Simulation summary

BAs (space group F4̄3m), (100) equi-biaxial tensile straining with free Poisson relaxation perpendicular to the plane
functional: PBEsol
remark: not checked against measurements
ideal biaxial strength (first peak of the true stress): 28.5 GPa
engineering biaxial strain at the peak stress: 22 %

WC (space group P6̄m2), WC-type, equibiaxial tensile strain in the (112̄0) plane, relaxed along the plane normal
functional: r2SCAN
remark: not checked against measurements; in r2SCAN an instability sets in before the peak
ideal biaxial strength (first peak of the true stress): 69.0 GPa
engineering biaxial strain at the peak stress: 14 %
ratio of the ideal strength to the biaxial modulus: 0.075

GaSb (space group F4̄3m), (110) equi-biaxial tensile straining with free Poisson relaxation perpendicular to the plane
functional: r2SCAN
remark: not checked against measurements
ideal biaxial strength (first peak of the true stress): 9.12 GPa
engineering biaxial strain at the peak stress: 16 %
ratio of the ideal strength to the biaxial modulus: 0.078

GeTe (space group R3m), polar rhombohedral structure, in biaxial tension in (10-10), equal strains in the plane, free along its normal
functional: RPBE
remark: not checked against measurements; in r2SCAN an instability sets in before the peak
ideal biaxial strength (first peak of the true stress): 2.71 GPa
engineering biaxial strain at the peak stress: 14 %